First-principles data

Formula & Symmetry & System & Functional & Substitution energy [eV] \\
\hline
trigonal Si$_2$CGe & P3m1, No. 156 & As substituting for Ge (As$_\text{Ge}$) (site 2 of 3), 1 out of 9 & PET-OMAD-S (machine-learned potential) & -0.11 \\